DFT results

w-BN, (10-10) surface, 8.8 Å thick film
functional: LDA
electron affinity: 2.99 eV
measured: BN (cubic, F-43m): electron affinity = -0.3 eV

α-PbO, two-dimensional (2D) nanosheet, 3-layer
functional: LDA
electron affinity: 2.88 eV

NaH (Fm-3m, cubic), (110) surface, 6.8 Å thick film
functional: PBEsol
electron affinity: 1.35 eV

GeSi2 (C2/c, monoclinic), (001) surface, slab thickness 6.5 Å, H-passivated
functional: AM05
electron affinity: 3.42 eV

SnGeSSe (R3m, rhombohedral), (11-20) surface, 8.0 Å thick film
functional: LDA
electron affinity: 4.10 eV

Ga2SeS (P-3m1), sheet, 1 layer
functional: PBE+D3(BJ)
remark: doubtful
electron affinity: 3.66 eV

SnSi3 (Fmm2, orthorhombic), (010) surface, slab thickness 4.8 Å, H-passivated
functional: optB88-vdW
electron affinity: 3.86 eV

GaIn2As2Sb (P3m1, trigonal), (11-20) surface, 6.5 Å thick film
functional: PBEsol
electron affinity: 4.60 eV